Computed values

Within LAK on r2SCAN geometries, a Ga atom (bonded to 4 O; 3.05 Å from the defect) at interstitial H (charge -1; as H on metal; nearest metals Ga at 1.8 Å, In at 2.0 Å, Ga at 2.9 Å, In at 2.9 Å and In at 3.0 Å) in InGaZnO4 in the amorphous phase (remark: such values missed their lab check; a learned potential made the glass; usually not the lowest form at this charge) is found to have a ⁷¹Ga quadrupolar coupling constant C_Q of 22.4 MHz.